Formula & Space group & System & Theory & Remark & Result & observed \\
\hline
TlGeI3 & R3m, no. 160 & +1.6% uniaxial strain along [0001] & DFT-r2SCAN & - & reciprocal of the direction-averaged inverse hole effective mass 0.221 m_e; strain energy per atom 0.168 meV/atom; applied uniaxial stress (σ > 0 for tension) 0.129 GPa & - \\
MgZnSnO4 & Imma & at 6 GPa & DFT-PBEsol & - & longest Zn bond length in the first coordination shell 2.142 Å; relative change in volume ΔV/V0 -3.696 % & - \\
CuPt-ordered Ga2PAs & - & - & DFT-PBEsol & - & ΔHf -0.34 eV/atom & - \\
Pb2Sn4Se3Te3 & P2/m, no. 10 & -1.2% biaxial strain in the (001) plane & DFT-PBEsol & - & unit-cell edge length a 7.442 Å; unit cell dimension b 4.314 Å; c lattice constant 10.85 Å; density 7.192 g/cm3; nearest-neighbor distance averaged over all atoms 3.027 Å; shortest Te–X distance (X in the first shell) 3.082 Å & - \\
MgI2 & P63/mmc, no. 194 & - & GW (G₀W₀@PBE) & - & theoretical minimum direct band gap 3.341 eV & - \\
Pb2CGe & R3m, no. 160 & - & DFT (LDA) & - & volume 24.7 Å³ per atom & - \\
HfNbAs4 & Cm, no. 8 & - & PET-OMat-S (machine-learned potential) & without LO-TO splitting & top zone-centre optical mode 243 cm-1 & - \\
InCuGa2O4 & P-6m2, no. 187 & +1.6% biaxial strain in the (10-10) plane & DFT-PBEsol & - & strain energy per atom 6.155 meV/atom; average in-plane stress (σxx + σyy)/2 (tensile > 0) 5.309 GPa & - \\
Mn3Co3Ni2N2 & Pmmm, no. 47 & - & PET-OMat-S (machine-learned potential) & - & bulk modulus B 125 GPa & - \\
VCrCl6 & - & 2D sheet, +1% uniaxial strain in its plane, at right angles to a shortest lattice vector, other dimensions held & DFT-PBEsol & - & largest on-site spin moment 2.864 μB & - \\
bcc Fe & - & -1% biaxial strain in the (001) plane & DFT-r2SCAN & - & net magnetic moment μ 2.61 μB/atom & unstrained Fe (Im-3m): saturation moment per atom 2.22 μB (bulk) \\
In2AlGaN4 & P3m1 & -0.8% uniaxial strain along [11-20] & PBE0@PBE & - & theoretical minimum direct band gap 2.336 eV & - \\